TiAlRu2 [C2/m] was studied in AM05, where its density of states within about 0.4 eV of the Fermi level equals 0.644 states/eV per atom.